Simulation summary

* amorphous SiO$_{2}$ with a methylated surface, used as a model of SiOCH, having 2.8 Si-CH$_{3}$ and 1.4 OH per square nanometer, reaction O-H* + Ru(EtCp)2 → O-Ru(EtCp)* + EtCpH (Ru(EtCp)2 = bis(ethylcyclopentadienyl)ruthenium) at a full inhibitor layer of benzoic acid (bound by PhCOOH + OH* → C7H5O2* + H2O; 0.7 per nm²), surface cell area 1.45 nm², p = 10 Pa: transition-state theory on optB88-vdW//r2SCAN+rVV10 (remark: not checked against measurements; an unconfirmed saddle; one patch of a glass that a learned potential made; the slab may have a lower form; with estimated vibrations) activation energy for reaction out of the adsorbed state from the Arrhenius equation at 250 °C 2.17 eV, decadic logarithm of the rate coefficient in s⁻¹ for reaction out of the adsorbed state at 250 °C -7.7, log10(k_−1/s⁻¹) for the reverse step at 250 °C 8.6, log10 of the reactive uptake coefficient at 250 °C -18.9